Simulation summary

formula; symmetry; system; method; remark; top optical phonon [cm-1]
La₄Ru₄Si₃Ge; I4mm; under 1.5 GPa; PET-MAD-S 1.6 (machine-learned potential); without LO-TO splitting; 327
CuIn₂AsSe₂; I4̄m2; ε_biax = +3% in the (001) plane; MACE-MPA-0 (machine-learned potential); without LO-TO splitting; 212
Ru₂Cu₂Co; Immm; keeping the Ru₂Rh₂Co lattice; DFT-r2SCAN; without LO-TO splitting; 212
nickel diphosphide; P2₁/c; -; DFT-PBEsol; without LO-TO splitting; 493
Rb₃SeO₄H; P4̄3m; -; DFT-PBEsol; without LO-TO splitting; 822
WMoNiAl; F4̄3m; keeping the TaMoNiAl lattice; DFT-PBEsol; without LO-TO splitting; 297
InSn₃; I4/mmm; -; DFT-PBEsol; without LO-TO splitting; 110
MnFe₂CuN; P4/mmm; -; MACE-MPA-0 (machine-learned potential); without LO-TO splitting; 604
InBiTa2O8; P-1; +1.6% biaxial strain in the (001) plane, other dimensions held; DFT-r2SCAN; without LO-TO splitting; 863
Zr₄In₂BC; P3̄m1; -; MACE-MPA-0 (machine-learned potential); without LO-TO splitting; 463
CdSc₃N; Pm3̄m; -; PET-OMat-S (machine-learned potential); without LO-TO splitting; 419
Fe₂Ni₂Al; R3̄m; -; DFT-PBEsol; without LO-TO splitting; 353